A Si dangling bond (backed by three Si, a model of the Pb1 centre) with added O near the interface of Si(001)/Si4O5N2 interface (1.1 Å into the Si from interface 2) was studied in HSE06 hybrid DFT (remark: one site in one model; the site was built around H, so may be tight; a lower structure may be missing; the passivant also bonds to other atoms; a nearby site is lower; a lower state of another sort isn't counted; includes a wider rearrangement of the stack; not checked against measurements), where its binding energy Eb referenced to an isolated O atom, positive for a bound state, with the defect charge unchanged at +1 equals 4.69 eV, its binding energy Eb referenced to an isolated O atom, positive for a bound state, with the defect charge unchanged at 0 equals 4.64 eV and its binding energy relative to an isolated O atom with the Fermi level at the Si valence band maximum (positive = bound) equals 4.69 eV.